Simulation summary

Q: What does rev-vdW-DF2//r²SCAN+rVV10 give for the reaction Sn(OCH3)2* + CH3OH(g) → Sn(OCH3)3* + H* (on O) at a top Sn atom (originally bonded to 5 O) on adsorbate-free rutile-type SnO2(110) (1.29 nm² cell) (remark: not checked against measurements; a state may be metastable; sensitive to the slab's thickness)?
A: The reaction energy of the ligand's uptake is -0.71 eV.

Task: estimate the rev-vdW-DF2//r²SCAN+rVV10 result for the reaction Ti(HCOO)3* + HCOOH(g) → Ti(HCOO)4* + H* (on O) at a top Ti atom (originally bonded to 5 O) on adsorbate-free rutile-type TiO2(110) (1.15 nm² cell) (remark: not checked against measurements; a state may be metastable; sensitive to the slab's thickness).
Answer: reaction energy of the ligand's uptake -0.74 eV

Q: What does RPBE//r²SCAN+rVV10 give for the reaction Al(Me2amd)* + F* + H(Me2amd)(g) → Al(Me2amd)2* + HF(g) (Me2amd = N,N'-dimethylacetamidinate) at a top Al atom (originally bonded to 4 F and 2 O) on amorphous AlOF (in a rebuilt form of the surface, 1.39 nm² cell) (remark: not checked against measurements; a state may be metastable; one site of one small amorphous model)?
A: The reaction energy of the ligand's uptake is 2.75 eV.

Task: estimate the ωB97M-V//r²SCAN+rVV10 result for the reaction GaCl3(CO)* + CO(g) → GaCl3(CO)2* at a top Ga atom (originally bonded to 3 O) on Ga2O3(010) (β phase, bare surface) (1.37 nm² cell) (remark: not checked against measurements; a state may be metastable; the surface is metastable, as it has a lower form).
Answer: reaction energy of the ligand's uptake -0.32 eV

Q: What does r²SCAN+rVV10 give for the reaction Zn(PEt3)* + PEt3(g) → Zn(PEt3)2* at a top Zn atom (originally bonded to 4 F and 1 O) on surface-fluorinated wurtzite ZnO(10-10), θ(F) = 11.9 nm⁻² (1.34 nm² cell) (remark: not checked against measurements; a state may be metastable; crowded by its periodic images; the surface is metastable, as it has a lower form)?
A: The reaction energy of the ligand's uptake is -1.70 eV.

Q: What does r²SCAN+rVV10 give for the reaction Mg* + Cl* + C2H6(g) → Mg(C2H5)* + HCl(g) at a top Mg atom (originally bonded to 5 Cl) on MgCl2(10-14) (1.56 nm² cell) (remark: not checked against measurements)?
A: The reaction energy of the ligand's uptake is 2.93 eV.

Q: What does rev-vdW-DF2//r²SCAN+rVV10 give for the reaction Al(dmae)2* + Hdmae(g) → Al(dmae)3* + H* (on O) (dmae = 2-dimethylaminoethoxide) at a top Al atom (originally bonded to 3 O) on bare α-Al2O3(0001) (1.37 nm² cell) (remark: not checked against measurements; a state may be metastable; crowded by its periodic images)?
A: The reaction energy of the ligand's uptake is -1.44 eV.

Q: What does HSE06-D3(BJ)//r²SCAN+rVV10 give for the reaction La* + F* + HNMe2(g) → La(NMe2)* + HF(g) at a top La atom (originally bonded to 9 F) on LaF3(0001) (1.33 nm² cell) (remark: not checked against measurements)?
A: The reaction energy of the ligand's uptake is 1.67 eV.

Task: estimate the RPBE//r²SCAN+rVV10 result for the reaction Hf(acac)2* + Cl* + Hacac(g) → Hf(acac)3* + HCl(g) at a top Hf atom (originally bonded to 4 O and 3 Cl) on Cl-terminated (-111) surface of monoclinic HfO2 with 9.2 Cl atoms per nm² (1.31 nm² cell) (remark: not checked against measurements; a state may be metastable; crowded by its periodic images; includes the strain of a crowded layer; may include a rearrangement of the surface).
Answer: reaction energy of the ligand's uptake -0.29 eV

Q: What does HSE06-D3(BJ)//r²SCAN+rVV10 give for the reaction ZrCl3* + F* + SiCl4(g) → ZrCl4* + SiFCl3(g) at a top Zr atom (originally bonded to 6 F) on a-ZrF4 (1.39 nm² cell) (remark: not checked against measurements; a state may be metastable; one site of one small amorphous model)?
A: The reaction energy of the ligand's uptake is 0.14 eV.

Q: What does rev-vdW-DF2//r²SCAN+rVV10 give for the reaction YH* + F* + H2(g) → YH2* + HF(g) at a top Y atom (originally bonded to 8 F) on YF3(010) (1.66 nm² cell) (remark: not checked against measurements)?
A: The reaction energy of the ligand's uptake is 2.22 eV.

Task: estimate the ωB97M-V//r²SCAN+rVV10 result for the reaction Al(NMe2)* + F* + HNMe2(g) → Al(NMe2)2* + HF(g) at a top Al atom (originally bonded to 5 F) on 5-fold site of α-AlF3(01-12) (1.92 nm² cell) (remark: not checked against measurements; a state may be metastable).
Answer: reaction energy of the ligand's uptake 1.68 eV

Q: What does rev-vdW-DF2//r²SCAN+rVV10 give for the reaction Hf(PMe3)* + PMe3(g) → Hf(PMe3)2* at a top Hf atom (originally bonded to already come out onto the surface, 6.3 Å from its site, and has 6 F) on fluorinated m-HfO2(-111) with 18.3 F/nm² (in a rebuilt form of the surface, 1.31 nm² cell) (remark: not checked against measurements; a state may be metastable; the surface has many rebuilt forms, and lower ones may exist; the surface is metastable, as it has a lower form)?
A: The reaction energy of the ligand's uptake is -1.24 eV.

Q: What does RPBE//r²SCAN+rVV10 give for the reaction Zr(CH3)3* + F* + Al(CH3)3(g) → Zr(CH3)4* + AlF(CH3)2(g) at the added Zr atom (originally bonded to 6 F) on β-ZrF4(100) with one extra ZrF4 unit (1.54 nm² cell) (remark: not checked against measurements)?
A: The reaction energy of the ligand's uptake is 0.69 eV.

Task: estimate the rev-vdW-DF2//r²SCAN+rVV10 result for the reaction InCl3* + NH3(g) → InCl3(NH3)* at a top In atom (originally bonded to 5 O) on bare bixbyite In2O3(111) (1.78 nm² cell) (remark: not checked against measurements; a state may be metastable; the last uptake includes an O atom's return to its site).
Answer: reaction energy of the ligand's uptake -1.16 eV

Q: What does rev-vdW-DF2//r²SCAN+rVV10 give for the reaction Sc(HCOO)2* + HCOOH(g) → Sc(HCOO)3* + H* (on O) at a top Sc atom (originally bonded to 5 O) on bare bixbyite Sc2O3(111) (1.67 nm² cell) (remark: not checked against measurements; a state may be metastable; the last uptake includes an O atom's return to its site)?
A: The reaction energy of the ligand's uptake is -1.56 eV.

Q: What does ωB97M-V//r²SCAN+rVV10 give for the reaction Sc* + NH3(g) → Sc(NH3)* at a top Sc atom (originally bonded to 5 F) on ScF3(100) at its fivefold site (1.62 nm² cell) (remark: not checked against measurements)?
A: The reaction energy of the ligand's uptake is -1.84 eV.

Q: What does RPBE//r²SCAN+rVV10 give for the reaction LaCl3(PMe3)* + PMe3(g) → LaCl3(PMe3)2* at a top La atom (originally bonded to 6 O) on bare hexagonal La2O3(0001) (1.20 nm² cell) (remark: not checked against measurements; a state may be metastable; the last uptake includes an O atom's return to its site)?
A: The reaction energy of the ligand's uptake is 0.50 eV.

Task: estimate the rev-vdW-DF2//r²SCAN+rVV10 result for the reaction Li* + F* + H2(g) → LiH* + HF(g) at a top Li atom (originally bonded to 5 F) on LiF(100) (1.18 nm² cell) (remark: not checked against measurements).
Answer: reaction energy of the ligand's uptake 2.56 eV

Task: estimate the rev-vdW-DF2//r²SCAN+rVV10 result for the reaction Mn* + TMEDA(g) → Mn(TMEDA)* (TMEDA = tetramethylethylenediamine) at a top Mn atom (originally bonded to 5 Cl) on MnCl2(10-14) (1.58 nm² cell) (remark: not checked against measurements).
Answer: reaction energy of the ligand's uptake -1.43 eV

Task: estimate the ωB97M-V//r²SCAN+rVV10 result for the reaction Ni* + dmpe(g) → Ni(dmpe)* (dmpe = 1,2-bis(dimethylphosphino)ethane) at a top Ni atom (originally bonded to 5 Cl) on NiCl2(10-14) (1.44 nm² cell) (remark: not checked against measurements).
Answer: reaction energy of the ligand's uptake -2.61 eV

Q: What does r²SCAN+rVV10 give for the reaction Hf* + F* + Hacac(g) → Hf(acac)* + HF(g) at a top Hf atom (originally bonded to 6 F) on HfF4(100) (1.52 nm² cell) (remark: not checked against measurements)?
A: The reaction energy of the ligand's uptake is -1.25 eV.

Task: estimate the RPBE//r²SCAN+rVV10 result for the reaction Ga(CH3)* + F* + CH4(g) → Ga(CH3)2* + HF(g) at a top Ga atom (originally bonded to 6 F) on sixfold-coordinated site on GaF3(01-12) (2.01 nm² cell) (remark: not checked against measurements; a state may be metastable).
Answer: reaction energy of the ligand's uptake 1.52 eV

Q: What does HSE06-D3(BJ)//r²SCAN+rVV10 give for the reaction InBr2* + F* + SiBr4(g) → InBr3* + SiFBr3(g) at a top In atom (originally bonded to 6 F) on InF3(01-12) (1.17 nm² cell) (remark: not checked against measurements; a state may be metastable)?
A: The reaction energy of the ligand's uptake is -0.57 eV.